First-principles data

| compound | symmetry | theory | calculated smallest direct gap [eV] |
|---|---|---|---|
| BaSrMgAs₂ | Cmc2₁, orthorhombic | rev-vdW-DF2 | 1.083 |
| RbLuTe₂ | P6₃/mmc, hexagonal | HSE06 | 2.976 |